DFT results

According to r2SCAN, S0.51Se0.31Si0.18 glass (remark: a learned potential made the glass) has a static relative permittivity of 5.083.
At the r2SCAN with HSE06's shift level, amorphous Hf47Zr40Ti13 oxide (remark: a learned potential made the glass) shows a calculated Tauc gap energy ET of 4.392 eV and a real part of the refractive index at 633 nm of 2.211.